Calculated properties

According to DD-r2SCAN, the (Ba_Hf–Ta_Hf) defect complex in baddeleyite-type HfO2 (net magnetization 0 μB (q = +1), 1 μB (q = 0)) (remark: one charge is never the lowest (negative U); such values missed their lab check) has an effective phonon frequency ħΩ for charge state +1 in the +1/0 configuration coordinate diagram of 49 meV, an E(q = 0, Req of q = +1) − E(q = 0, Req of q = 0) of 4.15 eV, an electron–phonon coupling strength (Huang–Rhys factor) in charge state 0, from the geometry of charge state +1 of 120 and an effective phonon frequency ħΩ for charge state 0 in the +1/0 configuration coordinate diagram of 32 meV.
According to r2SCAN, Ga on Zn's site next to a vacancy of Zn in InGaZnO4 (space group P2/m) (with its cations ordered, net spin 1 μB at charge 0 and 0 μB at charge -1) (remark: one charge is never the lowest (negative U); such values missed their lab check) has an effective phonon frequency ħΩ for charge state 0 in the 0/-1 configuration coordinate diagram of 22 meV, an E(q = -1, Req of q = 0) − E(q = -1, Req of q = -1) of 0.42 eV, an electron–phonon coupling strength (Huang–Rhys factor) in charge state -1, from the geometry of charge state 0 of 8.6, an effective phonon frequency ħΩ for charge state -1 in the 0/-1 configuration coordinate diagram of 33 meV and a spectral width of the emission at T = 0 K (e⁻ capture, initial q = 0) of 0.38 eV.
According to HISS, Co_Ti in rutile (O2Ti) (net magnetization 2 μB (q = +1), 1 μB (q = 0)) (remark: one charge is never the lowest (negative U); the same atoms are lower as another defect; a lower electronic state was found; depends on the cell's size; such values missed their lab check) has an effective phonon frequency ħΩ for charge state +1 in the +1/0 configuration coordinate diagram of 31 meV, an E(q = 0, Req of q = +1) − E(q = 0, Req of q = 0) of 1.51 eV, an electron–phonon coupling strength (Huang–Rhys factor) in charge state 0, from the geometry of charge state +1 of 47, an effective phonon frequency ħΩ for charge state 0 in the +1/0 configuration coordinate diagram of 28 meV and a spectral width of the emission at T = 0 K (e⁻ capture, initial q = +1) of 0.51 eV.